Within r2SCAN, BaSr5Au6 intermetallic (space group No. 65) is found to have a reflectance (450 nm) of 18 %, a reflectance (550 nm) of 45 %, a reflectance (633 nm) of 53 % and a reflectance (650 nm) of 55 %.
Within r²SCAN+rVV10, CsCuCrTeSe2 (space group No. 11) is found to have a spin polarisation of current of -4 %.
the lanthanum palladium indium germanide La7Pd5In6Ge3 (space group No. 174) was studied in r2SCAN, where its mean Bader charge (La) equals 1.46 e, its mean Bader charge (Pd) equals -1.08 e, its mean Bader charge (In) equals -0.29 e and its mean Bader charge (Ge) equals -1.01 e.
ThAs2 (space group P4/nmm) was studied in r2SCAN, where its reflectance (450 nm) equals 42 %, its reflectance (550 nm) equals 32 %, its reflectance (633 nm) equals 35 % and its reflectance (650 nm) equals 38 %.